Calculated properties

With RPBE//r2SCAN+rVV10, we obtain for the removal of one surface atom as SiF3(g) on mono-H-terminated Si(100)-(2×1) (one H bonded to each dimer atom) following adsorption of 2.5 HF per nm² (1.18 nm² surface cell) (remark: not checked against measurements; a rebuilt layer, which a real surface needn't reach; an upper bound) a removal energy (at the easiest site found, with any ligands taken from the surface) of 2.70 eV. With r2SCAN+rVV10, we obtain for the removal of one surface atom as IrF(g) on Ir(111)-(2×2)-O (0.25 ML O in fcc hollows) with 3.9 F per nm² adsorbed (1.02 nm² surface cell) (remark: not checked against measurements; an upper bound) a removal energy (at the easiest site found, with any ligands taken from the surface) of 7.98 eV. With r2SCAN+rVV10, we obtain for the removal of one surface atom as Pd(g) on palladium (111) surface, bare before adsorption, with 1.3 × 10¹⁴ Br atoms/cm² adsorbed (0.79 nm² surface cell) (remark: not checked against measurements; an upper bound; its electronic state is in doubt; r2SCAN+rVV10's magnetism here may be an artefact) a removal energy (at the easiest site found, with any ligands taken from the surface) of 5.36 eV. Calculations on the removal of one surface atom as Ga(g) on O adsorbed on clean GaAs(110), coverage 13.3 nm⁻² (1.35 nm² surface cell) with rev-vdW-DF2//r2SCAN+rVV10 (remark: not checked against measurements; a rebuilt layer, which a real surface needn't reach; an upper bound) yield a removal energy (at the easiest site found, with any ligands taken from the surface) of 5.29 eV. With rev-vdW-DF2//r2SCAN+rVV10, we obtain for the removal of one surface atom as H2O(g) on fluorinated anatase TiO2 (001) surface (4.7 terminal F/nm²) with 1.6 HF/nm² adsorbed (1.28 nm² surface cell) (remark: not checked against measurements; a rebuilt layer, which a real surface needn't reach; an upper bound) a removal energy (at the easiest site found, with any ligands taken from the surface) of 1.15 eV. Calculations on the removal of one surface atom as SiCl(g) on H-passivated 4H-SiC(0001), one H per surface Si, after H→Cl exchange of 3.1 atoms per nm² (0.98 nm² surface cell) with HSE06//r2SCAN+rVV10 (remark: not checked against measurements; an upper bound; on the hexagonally stacked one of this polytype's two terraces) yield a removal energy (at the easiest site found, with any ligands taken from the surface) of 9.35 eV. With HSE06//r2SCAN+rVV10, we obtain for the removal of one surface atom as GeH4(g) on monolayer H-terminated Ge(111) (one H per top Ge atom) after uptake of a further 6.4 H atoms per nm² (1.25 nm² surface cell) (remark: not checked against measurements; a rebuilt layer, which a real surface needn't reach; an upper bound) a removal energy (at the easiest site found, with any ligands taken from the surface) of 0.74 eV. With rev-vdW-DF2//r2SCAN+rVV10, we obtain for the removal of one surface atom as Al(g) on aluminum (100) surface, bare before adsorption, with 9.4 × 10¹⁴ S atoms/cm² adsorbed (1.27 nm² surface cell) (remark: not checked against measurements; a rebuilt layer, which a real surface needn't reach; an upper bound) a removal energy (at the easiest site found, with any ligands taken from the surface) of 3.34 eV. With RPBE//r2SCAN+rVV10, we obtain for the removal of one surface atom as NO(g) on initially bare NbN(100), after replacing 10.3 N per nm² by O (0.78 nm² cell) (remark: not checked against measurements; a rebuilt layer, which a real surface needn't reach; an upper bound; r2SCAN+rVV10's magnetism here may be an artefact) a removal energy (at the easiest site found, with any ligands taken from the surface) of 8.42 eV. Calculations on the removal of one surface atom as AuI(g) on gold (100) surface, bare before adsorption, with 3.0 × 10¹⁴ I atoms/cm² adsorbed (1.34 nm² surface cell) with rev-vdW-DF2//r2SCAN+rVV10 (remark: not checked against measurements; an upper bound) yield a removal energy (at the easiest site found, with any ligands taken from the surface) of 3.25 eV. With r2SCAN+rVV10, we obtain for the removal of one surface atom as Rh(g) on rhodium (100) surface, bare before adsorption, with 7.0 × 10¹⁴ H atoms/cm² adsorbed (1.15 nm² surface cell) (remark: not checked against measurements; an upper bound; its electronic state is in doubt) a removal energy (at the easiest site found, with any ligands taken from the surface) of 6.56 eV. With r2SCAN+rVV10, we obtain for the removal of one surface atom as Ta(g) on initially bare Ta(110), after adsorbing 19.6 O per nm² (0.92 nm² cell) (remark: not checked against measurements; a rebuilt layer, which a real surface needn't reach; an upper bound) a removal energy (at the easiest site found, with any ligands taken from the surface) of 8.81 eV. Calculations on the removal of one surface atom as H2O(g) on restructured fluorinated hexagonal La2O3(0001) bearing F, with 6.7 HF nm⁻² adsorbed (1.20 nm² surface cell) with rev-vdW-DF2//r2SCAN+rVV10 (remark: not checked against measurements; a rebuilt layer, which a real surface needn't reach; an upper bound) yield a removal energy (at the easiest site found, with any ligands taken from the surface) of 0.86 eV. With HSE06//r2SCAN+rVV10, we obtain for the removal of one surface atom as WO2F2(g) on initially bare m-WO3(001) after substitution of 1.8 O/nm² by 2 F per O removed (1.08 nm² surface cell) (remark: not checked against measurements; an upper bound) a removal energy (at the easiest site found, with any ligands taken from the surface) of 2.41 eV. With rev-vdW-DF2//r2SCAN+rVV10, we obtain for the removal of one surface atom as Co(g) on initially bare CoSi2(111), ending in a Si-Co-Si trilayer, after adsorbing 12.8 Cl per nm² (1.10 nm² cell) (remark: not checked against measurements; a rebuilt layer, which a real surface needn't reach; an upper bound) a removal energy (at the easiest site found, with any ligands taken from the surface) of 6.46 eV. Calculations on the removal of one surface atom as GaF3(g) on GaN(10-10), bare before modification, with each of 4.1 N per nm² replaced by 3 F (0.99 nm² surface cell) with rev-vdW-DF2//r2SCAN+rVV10 (remark: not checked against measurements; an upper bound) yield a removal energy (at the easiest site found, with any ligands taken from the surface) of 2.60 eV. With rev-vdW-DF2//r2SCAN+rVV10, we obtain for the removal of one surface atom as NO(g) on originally bare cubic-phase TaN(100) in which 5.2 N per nm² were replaced by 2 O apiece (0.77 nm² surface cell) (remark: not checked against measurements; a rebuilt layer, which a real surface needn't reach; an upper bound; r2SCAN+rVV10's magnetism here may be an artefact; the slab may be too thin; the starting surface has a lower form) a removal energy (at the easiest site found, with any ligands taken from the surface) of 8.38 eV. Calculations on the removal of one surface atom as SrF2(g) on rearranged form of hydroxylated tetragonal SrTiO3(001), SrO-ended, with OH that bridge two Sr and lattice OH, after replacing 3.3 OH per nm² by F (1.21 nm² cell) with rev-vdW-DF2//r2SCAN+rVV10 (remark: not checked against measurements; an upper bound) yield a removal energy (at the easiest site found, with any ligands taken from the surface) of 4.30 eV. With r2SCAN+rVV10, we obtain for the removal of one surface atom as NH3(g) on HBr-adsorbed β-Si3N4(10-10) (6.8 molecules/nm², initially bare) (1.32 nm² surface cell) (remark: not checked against measurements; a rebuilt layer, which a real surface needn't reach; an upper bound) a removal energy (at the easiest site found, with any ligands taken from the surface) of 5.69 eV. With RPBE//r2SCAN+rVV10, we obtain for the removal of one surface atom as AlCl3(g) on AlN(0001) (0.75 ML NH2 and 0.25 ML NH3 filling the Al top sites) + 8.0 HCl adsorbed per nm² (1.00 nm² surface cell) (remark: not checked against measurements; an upper bound; the polar slab has an unscreened field) a removal energy (at the easiest site found, with any ligands taken from the surface) of 4.12 eV. With r2SCAN+rVV10, we obtain for the removal of one surface atom as AlBr3(g) on hydroxylated α-Al2O3(1-102), with 4.1 terminal OH and 4.1 bridging OH per nm², after replacing 5.8 OH per nm² by Br (1.22 nm² surface cell) (remark: not checked against measurements; a rebuilt layer, which a real surface needn't reach; an upper bound; the starting surface has a lower form) a removal energy (at the easiest site found, with any ligands taken from the surface) of 4.36 eV.